Within rev-vdW-DF2, Cp adsorbed on N/Ti-terminated TiN(100) is found to have a shortest C-Ti distance (adsorbate C, surface Ti) of 2.66 Å and a longest C-C bond length in the adsorbate of 1.43 Å.